Calculated properties

We ran BEEF-vdW on rescaled rev-vdW-DF2 geometries on substitutional B at the Al site 4.3 Å below the Al/Rh-terminated RhAl(110) surface (remark: the same calculation in rev-vdW-DF2 missed its lab check on pure metals) and found that its reaction energy of B-for-Al substitution by BH3 gas, with 3/2 H2(g) and solid Al as by-products is 2.00 eV.

When one Ti solute atom at a substitutional site 3.4 Å under the FM Ni(100) surface is calculated with RPBE on rescaled rev-vdW-DF2 geometries (remark: the same calculation in rev-vdW-DF2 missed its lab check on pure metals), the substitution energy of Ti for Ni relative to solid Ti and ferromagnetic bulk Ni is -1.40 eV and the segregation energy E_seg with respect to the same type of site at a depth of 5.2 Å (negative if this site is favoured) is 0.02 eV.

We ran r²SCAN+rVV10 on rescaled rev-vdW-DF2 geometries on W in place of one Al atom 4.9 Å below the Al/Sc-terminated Al3Sc(111) surface (remark: the same calculation in rev-vdW-DF2 missed its lab check on pure metals) and found that its E_f(W_Al) with respect to solid W and Al is 1.58 eV.

We ran BEEF-vdW on rescaled rev-vdW-DF2 geometries on I in place of one Ru atom 3.9 Å below the stepped Ru(10-15) surface (remark: the same calculation in rev-vdW-DF2 missed its lab check on pure metals) and found that its E_sub (I from HI(g) − ½H2(g), Ru to Ru(s)) is 3.60 eV.